One NH3 molecule in borosilicate glass with an atomic ratio B:Si = 4:15 (modeled as Si30B8O72) (at one cell's bottleneck, in a ring of 7 Si, 1 B and 8 O atoms, centred 2.19 Å from the nearest atom of the undisturbed glass, closest contact H to O 2.04 Å, at the transition state) was studied in r2SCAN+rVV10 (remark: the glass is a bond-switching model; a lower path may be missing), where its q_Bader(molecule) equals 0.05 e, its greatest distance between bonded atoms of the molecule equals 1.017 Å, its largest single-atom displacement of the glass network equals 0.51 Å and its host strain energy equals 1.15 eV.